Simulation summary

With r2SCAN, we obtain for an H atom (neighbours Zn at 1.80 Å (which has 3 O), Ga at 1.83 Å (4 O), In at 2.27 Å (5 O); nearest O at 2.53 and 2.53 Å) at an O vacancy holding one H (charge +1; as H on metal; the missing O was bonded to 1 In, 1 Ga and 1 Zn; nearest metals Zn at 1.9 Å, Ga at 2.0 Å, In at 2.2 Å, Ga at 2.6 Å and Ga at 2.9 Å) in amorphous InGaZnO4 (a-InGaZnO4) (remark: such values missed their lab check, which had only other elements; a learned potential made the glass) a NQCC C_Q for ²H of 0.040 MHz and an asymmetry parameter η of the electric field gradient tensor of 0.73.